DFT results

HSE06 on r2SCAN geometries predicts that an O atom (bonded to 1 Ga and 3 Zn; 3.06 Å from the defect) at an O vacancy holding one H (charge +1; as H on metal; the missing O was bonded to 1 Ga and 2 Zn; nearest metals Zn at 1.7 Å, Zn at 2.0 Å, Ga at 2.9 Å, Ga at 3.0 Å and Ga at 3.4 Å) in amorphous Ga-Zn-O with Ga:Zn = 1:1 (remark: such values missed their lab check; a learned potential made the glass) has a quadrupole coupling C_Q of ¹⁷O of 3.89 MHz.

DD-PBE0 on HSE06 geometries predicts that an Os substitutional on Hf in monoclinic hafnium(IV) oxide (space group P2_1/c) (charge -3, spin 1/2, about C1 symmetry, nucleus: Os with 4 O at 1.97 to 2.09 Å and 1 Hf at 2.62 Å, part of the defect and with the most spin) (remark: this charge is never the stable one) has a net spin on the atom (in its Voronoi cell) of 0.887 electrons.

rev-vdW-DF2 predicts that an ordered monolayer of the phosphonic acid C12H11O3P (R-PO(OH)2 → RPO3H* + ½ H2, R = biphenyl-4-yl) on Rh(111) (clean surface) (4.6 molecules per nm², 2 per cell) (remark: not checked against measurements) has a reaction energy per molecule (from the uncoated surface and the gas, negative if favourable) of -2.03 eV, a reaction energy per area (from the uncoated surface and the gas, negative if favourable) of -9.3 eV/nm² and a work function of the uncoated surface of 5.46 eV.

HSE06 on r2SCAN geometries predicts that an O atom (bonded to 2 In and 2 Zn; to 2 In and 1 Zn without the defect; 2.55 Å from the defect) at interstitial H (charge -1; as H on metal; nearest metals In at 1.8 Å, Zn at 1.9 Å, Zn at 2.1 Å, In at 2.9 Å and In at 2.9 Å) in amorphous In-Zn-O with In:Zn = 1:2 (remark: such values missed their lab check; a learned potential made the glass; usually not the lowest form at this charge) has a quadrupole coupling C_Q of ¹⁷O of 2.55 MHz.

r2SCAN+rVV10 gives atomic N adsorbed on hydroxylated α-Al2O3(0001), with 5.1 terminal OH and 5.1 bridging OH per nm² (coverage 0.73 per nm²) (remark: not checked against measurements; at best metastable, as a reacted form is lower in r2SCAN+rVV10) an adsorption energy (negative if bound) of -0.13 eV and an adsorption energy (against half a free N2 molecule) of 4.67 eV.

HSE predicts that Li on Ga's site in zinc-blende GaP (space group F-43m) (charge -1, spin 1/2, about C3v symmetry, nucleus: Ga with 4 P at 2.31 to 2.38 Å, 4.6 Å from the atom with the most spin, mean of 6 alike) (remark: the isotropic part lacks core polarization) has an isotropic ⁶⁹Ga hyperfine coupling a of -7.72 MHz and an axial ⁶⁹Ga hyperfine coupling b (A∥ = a + 2b) of -0.19 MHz.

transition-state theory with Eckart tunneling on ωB97M-V//ωB97X-D3(BJ) gives the gas-phase abstraction TiCpCl3 + SiCl3 → TiCpCl2 + SiCl4 (remark: not checked against measurements; overstated, as the saddle lies below the reactants) a log10 of the rate constant in cm³ molecule⁻¹ s⁻¹ (100 °C, high-pressure limit) of -14.6, a log10 of the rate constant in cm³ molecule⁻¹ s⁻¹ (200 °C, high-pressure limit) of -15.0, a log10 of the rate constant in cm³ molecule⁻¹ s⁻¹ (300 °C, high-pressure limit) of -15.3 and a log10 of the rate constant in cm³ molecule⁻¹ s⁻¹ (400 °C, high-pressure limit) of -15.5.

r²SCAN predicts that a Ga atom (bonded to 4 O; 3.51 Å from the defect) at an O vacancy with two H 3.4 and 5.8 Å away (charge +2; as one H on metal and a hydroxyl; the missing O was bonded to 2 Ga and 1 Zn; the metals nearest to the vacant site are Ga at 1.7 Å, Ga at 2.0 Å, Zn at 2.2 Å, Ga at 3.3 Å and Zn at 3.4 Å) in amorphous Ga-Zn-O with Ga:Zn = 2:1 (remark: such values missed their lab check; a learned potential made the glass; includes a lasting rearrangement of the glass) has a quadrupole coupling C_Q of ⁷¹Ga of -22.0 MHz and a field-gradient asymmetry η of 0.72.

r²SCAN predicts that an O atom (bonded to 1 In, 1 Ga and 2 Zn; to 1 Ga and 2 Zn without the defect; 3.21 Å from the defect) at an O vacancy holding one H (charge +1; as H on metal; the missing O was bonded to 1 In and 3 Zn; nearest metals Zn at 1.9 Å, Zn at 2.3 Å, Zn at 2.5 Å, In at 2.8 Å and Zn at 3.8 Å) in amorphous mixed oxide of indium, gallium and zinc in the atomic proportions 2:1:2 (remark: such values missed their lab check; a learned potential made the glass) has a quadrupole coupling C_Q of ¹⁷O of 2.66 MHz and a field-gradient asymmetry η of 0.50.

r2SCAN ΔSCF on r2SCAN+rVV10 geometries gives a C atom (bonded to 3 H and C; one of 12 alike) of intact adsorbed Hf(OtBu)4 on bare Mo(110) (coverage 0.65 per nm²) (remark: its lab check passed, but had no case like this) a core-level C 1s binding energy (from the Fermi level, calibrated to one measured line) of 284.89 eV.

DD-PBE0 on HSE06 geometries gives a Sr substitutional on Al in wurtzite aluminium nitride (charge +2, spin 3/2, about Cs symmetry, nucleus: Al with 4 N at 1.85 to 1.92 Å, 1.92 Å from the atom with the most spin, mean of 2 alike) (remark: the ground state is unsure) a quadrupole coupling eQVzz/h of ²⁷Al of 7.31 MHz and a net spin on the atom (in its Voronoi cell) of -0.005 electrons.

HSE predicts that Tc on Si's site in diamond cubic Si (space group Fd-3m) (net spin 2 μB at charge +1 and 1 μB at charge 0) (remark: such values missed their lab check) has a relaxation energy (charge +1, from the geometry of charge 0) of 0.07 eV, a Huang Rhys factor (charge +1, from the geometry of charge 0) of 2.1, an effective phonon energy (charge +1, along the +1/0 configuration coordinate) of 35 meV, a relaxation energy (charge 0, from the geometry of charge +1) of 0.08 eV, a Huang Rhys factor (charge 0, from the geometry of charge +1) of 2.2 and an effective phonon energy (charge 0, along the +1/0 configuration coordinate) of 37 meV.